Simulation summary

| crystal | symmetry | case | experiment | method | remark | result |
|---|---|---|---|---|---|---|
| ordered HgSe0.2Te0.8 | R3m, rhombohedral | - | - | PET-OMat-S (machine-learned potential) | - | Voigt–Reuss–Hill shear modulus 14.02 GPa; Young's modulus E in the Hill approximation 36.78 GPa; elastic tensor component C11 54.76 GPa; elastic tensor component C12 21.55 GPa; elastic tensor component C13 19.93 GPa; elastic tensor component C33 60.65 GPa |
| TaAl2 | Cmcm | - | - | HSE | - | computed electronic band gap 0.00 eV |
| Zn2AuLa3 | P4/mmm, tetragonal | - | - | r2SCAN+D3(BJ)-ATM | - | density of states within about 0.2 eV of the Fermi energy 0.903 states/eV per atom |
| B4PBiSb2 | R3m | - | - | rSCAN | - | hole conductivity effective mass (directional harmonic mean) 0.197 mₑ |
| RbCsGeBrCl3 | Imm2, orthorhombic | - | - | GGA-PBEsol | - | ΔE_f -1.52 eV per atom |
| ordered Y3Sn0.5Ge0.5C | Fm-3m, cubic | - | - | r²SCAN | - | density of states within about 0.2 eV of the Fermi energy 0.413 states/eV per atom |
| Ga5IrY | P4/mmm, tetragonal | - | - | vdW-DF3-opt2 | - | atomic volume 18.2 A^3/atom |
| TaHfAlO6 | P4_2nm, tetragonal | on the lattice of ScHfTaO6 | - | GGA-PBEsol | - | computed direct band gap 2.770 eV |
| GaFe3 | Immm, orthorhombic | +1% uniaxial strain along [010] | unstrained GaFe3 (Fm-3m): ordered moment 2.18 μB (for Fe, 298 K, site D) | PBEsol+SOC | - | density of states within about 0.2 eV of the Fermi energy 0.681 states/eV per atom; maximum local spin moment 2.353 Bohr magnetons; largest orbital moment magnitude on any atom 0.071 Bohr magnetons |
| stannite CdCu2GeTe4 | - | at 1 GPa | - | HSE | - | computed electronic band gap 0.78 eV |
| SnAgCuBaS3Se | P1, triclinic | - | - | PBEsol+D3(BJ) | - | hole conductivity effective mass (directional harmonic mean) 0.695 mₑ |
| zinc-blende ZnSe | F-43m | -0.5% uniaxial strain along [110] | - | Stillinger-Weber (force field) | - | strain energy per atom 0.128 meV per atom; uniaxial tensile stress (negative in compression) -0.340 GPa |
| MgBa2SeO6 | Fm-3m, cubic | - | - | AM05 | doubtful | hole conductivity effective mass (directional harmonic mean) 1.333 mₑ |
| Si7C | Pmm2, orthorhombic | - | - | r²SCAN | - | frequency of the lowest Γ-point optical mode (negative values denote imaginary frequencies) 139.4 1/cm |
| AuPtBa2 | Amm2, orthorhombic | at 1.5 GPa | - | GGA-PBEsol | - | frequency of the lowest Γ-point optical mode (negative values denote imaginary frequencies) 54.69 1/cm |
| Ni2AuLa2 | Immm, orthorhombic | - | - | GGA-PBEsol | - | computed electronic band gap 0.00 eV |